Na2HPO4·H2O [#2], n-type conduction; r2SCAN with spin–orbit coupling; Seebeck coefficient at 600 K (doping 1e+18 per cm³) -495 μV/K; Seebeck coefficient at 600 K (doping 1e+19 per cm³) -300 μV/K; Seebeck coefficient at 600 K (doping 1e+20 per cm³) -125 μV/K
3R-MoS2 [#160], mobile holes (h⁺); r2SCAN with spin–orbit coupling (remark: The undoped crystal's own electrons and holes change the coefficient by 10 μV/K or more up to 10¹⁸ per cm³ at 900 K, and the second set's often at heavier doping and lower temperature too. Those values hang on the gap, and on giving electrons and holes the same relaxation time. r2SCAN usually makes a gap too narrow. HSE06 gives these bands a gap of 1.41 eV); Seebeck coefficient at 600 K (doping 1e+18 per cm³) 546 μV/K; Seebeck coefficient at 600 K (doping 1e+19 per cm³) 349 μV/K; Seebeck coefficient at 600 K (doping 1e+20 per cm³) 165 μV/K; Seebeck coefficient at 600 K (doping 1e+21 per cm³) 51 μV/K
LaBiO4 [#14], n-type conduction; r2SCAN with spin–orbit coupling; Seebeck coefficient at 600 K (doping 1e+18 per cm³) -526 μV/K; Seebeck coefficient at 600 K (doping 1e+19 per cm³) -331 μV/K; Seebeck coefficient at 600 K (doping 1e+20 per cm³) -155 μV/K; Seebeck coefficient at 600 K (doping 1e+21 per cm³) -56 μV/K
Ca2Hf7O16 [R-3], holes; r2SCAN with spin–orbit coupling; Seebeck coefficient at 600 K (doping 1e+18 per cm³) 735 μV/K; Seebeck coefficient at 600 K (doping 1e+19 per cm³) 537 μV/K; Seebeck coefficient at 600 K (doping 1e+20 per cm³) 338 μV/K; Seebeck coefficient at 600 K (doping 1e+21 per cm³) 145 μV/K
PbPo [Fm-3m], electrons; HSE06 with spin–orbit coupling; Seebeck coefficient at 600 K (doping 1e+18 per cm³) 53 μV/K; Seebeck coefficient at 600 K (doping 1e+19 per cm³) 41 μV/K; Seebeck coefficient at 600 K (doping 1e+20 per cm³) -63 μV/K; Seebeck coefficient at 600 K (doping 1e+21 per cm³) -52 μV/K
NaMgSb [#129], mobile holes (h⁺); HSE06 with spin–orbit coupling; Seebeck coefficient at 600 K (doping 1e+18 per cm³) 604 μV/K; Seebeck coefficient at 600 K (doping 1e+19 per cm³) 410 μV/K; Seebeck coefficient at 600 K (doping 1e+20 per cm³) 239 μV/K; Seebeck coefficient at 600 K (doping 1e+21 per cm³) 100 μV/K
Cu2O3 [#43], n-type conduction; HSE06 with spin–orbit coupling; Seebeck coefficient at 600 K (doping 1e+18 per cm³) -686 μV/K; Seebeck coefficient at 600 K (doping 1e+19 per cm³) -488 μV/K; Seebeck coefficient at 600 K (doping 1e+20 per cm³) -293 μV/K; Seebeck coefficient at 600 K (doping 1e+21 per cm³) -116 μV/K
Ag2HgGeSeS3 [#8], n-type conduction; r2SCAN with spin–orbit coupling (remark: The undoped crystal's own electrons and holes change the coefficient by 10 μV/K or more up to 10¹⁸ per cm³ at 600 K and up to 10¹⁹ at 900 K, and the second set's often at heavier doping and lower temperature too. Those values hang on the gap, and on giving electrons and holes the same relaxation time. r2SCAN usually makes a gap too narrow. HSE06 gives these bands a gap of 1.04 eV); Seebeck coefficient at 600 K (doping 1e+18 per cm³) -271 μV/K; Seebeck coefficient at 600 K (doping 1e+19 per cm³) -140 μV/K; Seebeck coefficient at 600 K (doping 1e+20 per cm³) -51 μV/K
BaPbO3 [Imma], electrons; r2SCAN with spin–orbit coupling (remark: The undoped crystal's own electrons and holes change the coefficient by 10 μV/K or more up to 10¹⁸ per cm³ at 300 K, up to 10¹⁹ at 600 K and up to 10²⁰ at 900 K, and the second set's often at heavier doping and lower temperature too. Those values hang on the gap, and on giving electrons and holes the same relaxation time. r2SCAN usually makes a gap too narrow. HSE06 gives these bands a gap of 0.49 eV); Seebeck coefficient at 600 K (doping 1e+18 per cm³) -67 μV/K; Seebeck coefficient at 600 K (doping 1e+19 per cm³) -177 μV/K; Seebeck coefficient at 600 K (doping 1e+20 per cm³) -126 μV/K
Au3NbTe2Se2 [Cmm2], holes; HSE06 with spin–orbit coupling; Seebeck coefficient at 600 K (doping 1e+18 per cm³) 466 μV/K; Seebeck coefficient at 600 K (doping 1e+19 per cm³) 276 μV/K; Seebeck coefficient at 600 K (doping 1e+20 per cm³) 136 μV/K; Seebeck coefficient at 600 K (doping 1e+21 per cm³) 76 μV/K
ZnInGaTe4 [#82], mobile holes (h⁺); HSE06 with spin–orbit coupling; Seebeck coefficient at 600 K (doping 1e+18 per cm³) 554 μV/K; Seebeck coefficient at 600 K (doping 1e+19 per cm³) 361 μV/K; Seebeck coefficient at 600 K (doping 1e+20 per cm³) 192 μV/K; Seebeck coefficient at 600 K (doping 1e+21 per cm³) 69 μV/K
Cu2O [#74], mobile holes (h⁺); r2SCAN with spin–orbit coupling (remark: The undoped crystal's own electrons and holes change the coefficient by 10 μV/K or more up to 10²⁰ per cm³ at 300 K, up to 10²¹ at 600 K and up to 10²¹ at 900 K, and the second set's often at heavier doping and lower temperature too. Those values, of which some even have their sign reversed, hang on the overlap, and on giving electrons and holes the same relaxation time. r2SCAN can close a real gap. HSE06 gives these bands a gap of 0.80 eV); Seebeck coefficient at 600 K (doping 1e+18 per cm³) -63 μV/K; Seebeck coefficient at 600 K (doping 1e+19 per cm³) -57 μV/K; Seebeck coefficient at 600 K (doping 1e+20 per cm³) 41 μV/K; Seebeck coefficient at 600 K (doping 1e+21 per cm³) 195 μV/K